Calculated properties

Ti(OiPr)4 adsorbed on Mo(110), with half a layer of O in threefold hollows (2×1), adsorbed without dissociation, 0.55/nm² by rev-vdW-DF2 (remark: at best metastable, as a reacted form is lower in r2SCAN+rVV10) -> shortest bond from adsorbate Ti to surface O 2.10 Å
Ti(OiPr)4 adsorbed on bare anatase TiO2(101), coverage 0.52 per nm², intact by r²SCAN+rVV10 (remark: at best metastable, as a reacted form is lower in r2SCAN+rVV10) -> shortest bond from adsorbate Ti to surface O 2.07 Å, shortest bond from adsorbate O to surface Ti 2.02 Å, largest change in Ti–O bond distance upon adsorption 0.205 Å, largest change in C–O bond distance upon adsorption 0.049 Å, largest C-C bond length change upon adsorption -0.011 Å
TiCl4 adsorbed on hydroxylated MgO(111), with 13.1 bridging OH per nm², adsorbed without dissociation, 1.09/nm² by r²SCAN+rVV10 (remark: a bond of the surface opens) -> shortest bond from adsorbate Ti to surface O 1.75 Å, smallest H-acceptor separation among surface-donated O-H···Cl hydrogen bonds 1.92 Å, largest change in Ti–Cl bond distance upon adsorption 0.257 Å
TiF4 on the (101) face of low-cristobalite SiO2 bearing 4.9 single silanol groups per nm², adsorbed without dissociation, 0.61/nm² by r²SCAN+rVV10 -> shortest bond from adsorbate Ti to surface O 2.30 Å, smallest H-acceptor separation among surface-donated O-H···F hydrogen bonds 1.73 Å, largest change in Ti–F bond distance upon adsorption 0.079 Å